First-principles data

Zr3Ni (Pm-3n) / EAM (force field) / longitudinal speed of sound in a polycrystal 4.478 km/s / transverse speed of sound in a polycrystal 1.957 km/s / elastic Debye temperature 243.2 K
LuIrAl (P-62m), -2.4% biaxial strain in the (0001) plane / r²SCAN / strain normal to the (0001) plane 3.913 %
Ga2Te5 (I4/m), +1% uniaxial strain along [100] / HSE06 / volume 32.8 Å³/atom
Pd2CuPb (Pmmn) / PET-OMat-S (machine-learned potential) / bulk modulus 108 GPa
AlGaSSe2 (Cm), Cm order with 71% unlike pairs / WC (remark: doubtful: it includes the strain energy of another functional's geometry) / energy relative to the Cc order -0.140 meV/atom
Mg2Pb3S3Se2 (Imm2), +2% biaxial strain in the (001) plane / LAK / mean electron mass 0.31 m_e
Ti3MoSi4 (Pmmm), -1.5% biaxial strain in the (001) plane / HSE06 / calculated band gap 0.00 eV
spinel ZnTi2O4, +2% biaxial strain in the (111) plane, other dimensions held / PBEsol+DMFT / largest lasting moment of a d shell in the paramagnet 0.477 μB / largest instantaneous moment of a d shell 1.357 μB / mass enhancement of the quasiparticles 1.836
Ca2Fe2Cu (Immm) / SevenNet-l3i5 (machine-learned potential) (remark: not the ground state; doubtful: it relaxed to a cell whose proportions differ from the given one's by over 8%) / bulk modulus 44 GPa
Ti2Co3Ga (R-3m) / SevenNet-l3i5 (machine-learned potential) / elastic constant C44 44.67 GPa / Poisson's ratio (Hill average) 0.348 / longitudinal speed of sound in a polycrystal 5.897 km/s / transverse speed of sound in a polycrystal 2.845 km/s / elastic Debye temperature 406.1 K
V5CoSi2 (P-4m2) / r²SCAN / density 6.241 g/cm³ / mean distance to the nearest neighbour 2.375 Å / lattice constant a 4.608 Å / lattice constant c 4.634 Å / mean distance from the Co site to its 14 nearest neighbours 2.685 Å
YFe2C2 (I4/mmm) / HISS / density of states within about 0.2 eV of the Fermi level 0.197 states/eV per atom